DFT results

With r2SCAN+rVV10, we obtain for CuF$_{3}$Pb (P6$_{3}$) an atomic volume of 14.5 Å3/atom.
Calculations on Co3IrS8 (R-3) with r²SCAN yield a maximum local magnetic moment of 1.33 μ_B, a spontaneous magnetization of 0.27 T and a Fermi-level spin polarization magnitude of 100 %.
With r²SCAN, we obtain for AsNaSSe (Cc) a density of 3.45 g cm⁻³, an energy above the convex hull of competing phases of -13 meV per atom and a cohesive energy per atom of 3.05 eV per atom.
Calculations on FeLi$_{3}$O$_{4}$ (I$\bar{4}$2m) with r2SCAN+U yield a heat of formation of -1.68 eV per atom.